Crystal & Symmetry & Method & Result \\
\hline
WGe2SiO8 & Cmm2 & DFT-PBEsol & cell volume per atom 9.7 Å³/atom \\
NbTi2N3 & Immm & DFT-PBEsol & near-Fermi-level density of states (DOS, window half-width ≈ 0.4 eV) 0.417 states/eV per atom; total-energy difference E − E(ordered Pmmm) -8.679 meV atom⁻¹ \\